Simulation summary

PPtSr (No. 187) | hybrid DFT (HSE06) | D(E) averaged from about 0.2 eV below to about 0.2 eV above EF: 0.368 states/eV per atom | average Fermi velocity: 7.325 10⁵ m/s
Cu2Mg3 (No. 164), same cell size and shape as Mg3Zn2 | SCAN | D(E) averaged from about 0.2 eV below to about 0.2 eV above EF: 0.462 states/eV per atom
GaGe3Hf2 (No. 166) | WC | D(E) averaged from about 0.2 eV below to about 0.2 eV above EF: 0.627 states/eV per atom
ordered Nb2CSi0.5Sn0.5 (No. 187), same cell size and shape as Hf4C2SiSn | DFT (PBEsol) | D(E) averaged from about 0.2 eV below to about 0.2 eV above EF: 0.518 states/eV per atom
LaPtTe (No. 187) | DFT (r2SCAN) | D(E) averaged from about 0.2 eV below to about 0.2 eV above EF: 0.749 states/eV per atom | average Fermi velocity: 3.545 10⁵ m/s | isotropically averaged Drude plasma energy: 3.463 eV | bare in-plane plasma frequency ωp,ab: 3.030 eV | c-axis unscreened plasma energy: 4.198 eV | (ρλ)_avg over directions: 16.84 10⁻¹⁶ Ω m²
C15 Co2Zr (No. 227), uniaxial ε_[001] = +1.6%, ε⊥ = 0 | HISS | D(E) averaged from about 0.2 eV below to about 0.2 eV above EF: 0.652 states/eV per atom
CuRu2 (No. 155), same cell size and shape as Ru2Pt | optB88-vdW | D(E) averaged from about 0.2 eV below to about 0.2 eV above EF: 1.509 states/eV per atom
InBSb2 (P-4m2) | HSE12s | D(E) averaged from about 0.2 eV below to about 0.2 eV above EF: 0.032 states/eV per atom
CV (No. 63), same cell size and shape as VB | DFT (r2SCAN) | D(E) averaged from about 0.2 eV below to about 0.2 eV above EF: 0.774 states/eV per atom | average Fermi velocity: 3.757 10⁵ m/s | isotropically averaged Drude plasma energy: 6.451 eV | (ρλ)_avg over directions: 5.475 10⁻¹⁶ Ω m²
AlPdTiZn (No. 216) | hybrid DFT (HSE06) | D(E) averaged from about 0.2 eV below to about 0.2 eV above EF: 0.377 states/eV per atom | average Fermi velocity: 5.368 10⁵ m/s | Voigt–Reuss–Hill shear modulus: 41.49 GPa | modulus of elasticity (Hill average): 113.4 GPa | C11: 160.8 GPa | C12: 132.8 GPa
MoRuZr (No. 107) | SOGGA | D(E) averaged from about 0.2 eV below to about 0.2 eV above EF: 0.954 states/eV per atom | average Fermi velocity: 3.441 10⁵ m/s
CoNiCu4 (P4/mmm) | DFT (r2SCAN) | D(E) averaged from about 0.2 eV below to about 0.2 eV above EF: 0.557 states/eV per atom | spin polarization around the Fermi energy: -19.98 % | highest spin moment of any atom: 1.919 μB